{"compound": "intermetallic PtCu", "space_group": "Cmmm, #65", "method": "PBEsol", "remark": "doubtful: it includes the strain energy of another functional's geometry", "enthalpy of formation [eV per atom]": -0.06}
{"compound": "Ga3N2As", "space_group": "P3m1, #156", "method": "TPSS", "remark": "doubtful", "density of states N(E) averaged over approximately EF ± 0.4 eV [states/eV per atom]": 0.128}
{"compound": "LaScAl2O6", "space_group": "I-42m", "method": "PBE", "calculated minimum direct band gap [eV]": 3.052}
{"compound": "nickel tin nitride (NiSnN2)", "space_group": "P3m1, #156", "method": "BLYP", "V/N [Å³ per atom]": 13.9}
{"compound": "Mo3C2P", "space_group": "R32", "method": "PBE", "V/N [Å³ per atom]": 11.9}
{"compound": "potassium copper manganese fluoride (KCuMnF6)", "space_group": "P-1, #2", "method": "PBE+U", "magnetization M [μB per atom]": 0.00}
{"compound": "TaTi3Si4", "space_group": "Pmmm", "system": "-0.8% uniaxial strain along [100]", "method": "PBEsol", "lattice parameter a [Å]": 3.526, "lattice parameter b [Å]": 4.321, "c lattice constant [Å]": 7.584, "mass per unit volume [g cm⁻³]": 6.279, "average nearest-neighbor distance [Å]": 2.581, "minimum distance from Ti to its nearest neighbors [Å]": 2.562}
{"compound": "rock-salt germanium monoselenide", "space_group": "Fm-3m, #225", "method": "PBEsol", "polycrystalline longitudinal sound velocity [km/s]": 4.790, "shear sound speed (polycrystalline) [km/s]": 2.930, "Debye temperature derived from elastic moduli [K]": 346.7}
{"compound": "potassium thallium bromide (KTlBr2)", "space_group": "P-3m1, #164", "method": "PBE", "V/N [Å³ per atom]": 38.2}
{"compound": "indium aluminum arsenide (InAl2As3)", "space_group": "P3m1, #156", "method": "GW (G0W0@LDA)", "calculated minimum direct band gap [eV]": 1.175}
{"compound": "PbSrAsI", "space_group": "Pmm2, #25", "system": "pressurized to 0.5 GPa", "method": "PBEsol", "V/N [Å³ per atom]": 43.5}
{"compound": "Ba3TaZr2O9", "space_group": "P4/mmm", "method": "SevenNet-0 (machine-learned potential)", "min. optical phonon freq. at Γ (imag. as negative) [cm⁻¹]": 58.71}